First-principles data

O₂ interstitial in amorphous In-Zn oxide with a cation ratio of In:Zn = 1:2, mean over sites beside voids / DD-PBE0 (remark: a learned potential made the glass; not checked against measurements, and a related check on crystals missed) / charge-state transition level (0/−2) under the CBM 0.86 eV / charge-state transition level (0/−1) under the CBM 1.06 eV / charge-state transition level (−1/−2) under the CBM 0.67 eV
P21/c ZrO₂ with 6.25% of the cations replaced by Si, clamped to the polar phase's (001) plane at -2% biaxial strain, in its own lowest orientation, one quasi-random Zr30Si2O64 cell / r2SCAN+rVV10 (remark: not checked against measurements; the monoclinic phase is strongly distorted) / mean static k value at fixed strain 19.0 / out-of-plane static permittivity at fixed strain, long axis along the film normal and twofold axis in plane 17.2 / ⟨ε_∞⟩ 4.76 / lowest principal clamped static permittivity ε^S 16.6 / intermediate principal value of the clamped static dielectric tensor 18.3 / largest principal static relative permittivity ε^S 22.1
one N atom replacing one O atom in amorphous In-Ga oxide (In:Ga atomic ratio 1:2), at an O site originally bonded to Ga at 1.94 Å, Ga at 1.97 Å, In at 2.19 Å / HSE06 (relaxed in HSE06) (remark: a learned potential made the glass; not checked against measurements, and a related check on crystals missed; one site in one model) / effective electron–electron correlation energy U 0.37 eV
amorphous HfO2 with 6.7 OH per nm², reaction benzaldehyde → benzaldehyde* (bound by its C and its O), 1.19 nm² cell / optB88-vdW//r2SCAN+rVV10 (remark: not checked against measurements; one patch of a glass that a learned potential made) / ΔE_r for forming the adsorbed products from the non-interacting reactants -0.80 eV
4H-SiC (space group P63mc), Pd on Si's site, 4H polytype, hexagonal (h) Si site, charge -1, 3 unpaired electrons / HSE06 (remark: its small supercell probably lowers the symmetry; from a small supercell, whose images affect the defect strongly) / distance between Pd and its 3 nearest C neighbours 2.07 Å / Pd–C bond-stretching stiffness for each of the 3 C atoms closest to Pd 8.3 eV/Å² / 4th shortest Pd–C interatomic distance 2.08 Å / Pd–C stretching force constant for the 4th nearest C atom 7.8 eV/Å²
gaseous Nb(SH)4, name: tetrakis(sulfanyl)niobium / B2GP-PLYP-D3(BJ)//ωB97X-D3(BJ) (remark: not checked against measurements) / vertical ionization energy 7.57 eV / adiabatic ionization energy (AIE) 7.12 eV / EA_vert 1.37 eV
ZrO₂(1̄11) (monoclinic, hydroxylated, bridging OH at 4.5 nm⁻²), surface O atom (bonded to H and Zr; accepting an H bond from O; 0.3 Å above the adsorbate-free surface's top heavy atom) beside intact adsorbed SiMe2(NMe2)2, coverage 0.75 per nm² / r2SCAN on r2SCAN+rVV10 geometries (remark: a bond of the surface opens) / ground-state Bader charge of O -1.28 e / atoms-in-molecules (AIM) charge on O with the core vacancy present and its charge counted -0.80 e
HF adsorbed on Mo(111) / rev-vdW-DF2 / shortest F–Mo bond length between adsorbate and surface 2.40 Å / length of the F–H bond in the adsorbed state 0.99 Å
cation-codoped polar orthorhombic HfO₂ containing Lu (6.25% of cation sites) and Ta (6.25% of cation sites), stress-free, one quasi-random Hf28Lu2Ta2O64 cell / r²SCAN (remark: not checked against measurements) / cell parameter a 5.250 Å / b-axis lattice constant 5.034 Å / cell parameter c 5.064 Å
amorphous As2Se3, reaction As-Se + H2O → As-OH + H-Se of one molecule with one As-Se bond, at one 2.4 Å bond picked as typical, with the attacked As bonded to 3 Se, and the leaving Se to 1 Se and 1 As at an angle of 97° to the bond / rev-vdW-DF2 on r2SCAN+rVV10 geometries (remark: not checked against measurements; a learned potential made the glass) / insertion energy of the intact molecule from the gas phase to a site beside the bond in the empty glass -0.49 eV
SiHMe3 adsorbed on bare Co(0001), coverage 1.19 per nm², intact / r2SCAN+rVV10 (remark: at best metastable, as a reacted form is lower in r2SCAN+rVV10) / surface deformation energy 0.00 eV / molecular deformation energy on adsorption 0.01 eV / interaction energy of adsorbate and substrate frozen in their adsorbed geometries -0.46 eV / nonlocal correlation contribution to the adsorption energy (dispersion) -0.35 eV
vacuum-separated Hf₀.₅Zr₀.₅O₂ (010) slab containing 6 cation planes and constructed from the nonpolar orthorhombic structure (space group Pbcn), indexed on a 4.9 × 5.7 × 5.2 Å cell, Hf and Zr in alternate planes, with 2 H2O taken up on each face per 26 Å² cell / PBEsol on r2SCAN+rVV10 geometries (remark: not checked against measurements; it may have no barrier to the lower form; sensitive to the arrangement of H; only metastable) / absolute vacuum-level difference between the two surfaces 0.54 eV
cubic ruthenium aluminide (space group Pm3̄m, cubic), isolated [111] wire in vacuum, 1.56 nm in diameter,, 74 atoms per repeat, as Al37Ru37 / PBEsol on rescaled r2SCAN geometries (remark: not checked against measurements) / E − E_bulk per atom at 0 K 0.577 eV atom⁻¹ / excess energy per unit nominal surface area at 0 K 2.72 J m⁻²
LaAg2In (space group Fm-3m), r2SCAN structure / HSE06 + Boltzmann transport with a constant mean free path (remark: the same calculation in r2SCAN missed its lab check; the lattice has imaginary phonons at 295 K in one or more functionals) / ordinary low-field Hall coefficient R_H at 295 K (negative for electrons) 4.12 ×10⁻¹⁰ m³/C
alpha-AlF3 (space group R-3c), Ru on Al's site / HSE06 / closest ruthenium–fluorine distance, charge state -1 2.03 Å / magnitude of the Ru displacement from its lattice site for defect charge -1 0.00 Å
transition state 2 of the aqueous-phase YCl₂(H₂O)-OY(OH)₂(H₂O) + H₃PO₄ reaction (Y–O scission, cluster model of Y₂O₃), 3 further explicit waters, etchant at 1 mol/L, a path on which the metal first binds the new group; at this point: H transfer / ωB97M-V/SMD//B3LYP-D4 / Y-O WBO (bond to leaving group) 0.31 / intrinsic atomic orbital (IAO) charge on the Y center 1.23 e / IAO charge on the leaving O -0.76 e